Calculated properties

4H-SiC, chlorine-arsenic pair (ClC–AsSi), 4H polytype, charge -1, spin 1/2, on the hexagonal site of C and the hexagonal site of Si, about C1 symmetry, nucleus: Si with 4 C at 1.88 to 1.89 Å, 2.67 Å from the atom with the most spin; PBEsol on HSE06 geometries; atomic spin population (Voronoi partitioning) 0.050 electrons
monoclinic HfO2, vacancy-barium pair (VO–BaHf), charge +1, spin 1/2, on the O site with 3 Hf at a mean 2.08 Å, about C1 symmetry, nucleus: Hf with 7 O at 2.01 to 2.27 Å, 4.07 Å from the atom with the most spin; PBEsol on HSE06 geometries (remark: this charge is never the stable one); atomic spin population (Voronoi partitioning) 0.001 electrons